Calculated properties

a freestanding (100)-oriented antipolar Pbca ZrO₂ thin film with a thickness of 6 cation layers (indexed with a = 10.1 Å, b = 5.3 Å, c = 5.1 Å, coverage of 3 H₂O per 27 Å² on each surface) was studied in one-shot HSE06 on r²SCAN+rVV10 orbitals and geometries (remark: not checked against measurements; some molecules are loosely bound and turn easily; sensitive to the arrangement of H; the k-mesh can miss a band edge), where its E_vac − E_CBM(bulk) averaged over both faces equals 1.67 eV.
Within r²SCAN+rVV10, a freestanding (010)-oriented Hf₀.₅Zr₀.₅O₂ thin film 6 cation layers thick, cut from the ferroelectric orthorhombic Pca2_1 phase (spontaneous polarization along c, Hf and Zr on alternating atomic planes, 2:1 F-for-O exchange, 1 O replaced per 27 Å² of each surface) (remark: not checked against measurements; the k-mesh can miss a band edge) is found to have an E_vac − E_CBM(bulk) averaged over both faces of 4.34 eV.
a freestanding (010)-oriented monoclinic HfO₂ (P21/c) thin film with a thickness of 6 cation layers (1 O adsorbed as peroxide per 26 Å² cell on each surface) was studied in one-shot HSE06 on r²SCAN+rVV10 orbitals and geometries (remark: not checked against measurements; the k-mesh can miss a band edge), where its E_vac − E_CBM(bulk) averaged over both faces equals 3.14 eV.